Computed values

Crystal & Space group & Case & Method & Remark & Dipolar hyperfine constant T(¹⁸³W) (A∥ = A$_{iso}$ + 2T) [MHz] \\
\hline
monoclinic HfO2 & P21/c & S on O's site next to W on Hf's site, charge -1, spin 3/2, on the O site with 3 Hf at a mean 2.08 Å, about C1 symmetry, nucleus: W with 5 O at 2.02 to 2.20 Å and 1 S at 2.29 Å, part of the defect and with the most spin & DD-PBE0 on HSE06 geometries & transition-metal guests' couplings missed their lab check; the orbital term is left out, and may be large; the isotropic part lacks core polarization & 1.59 \\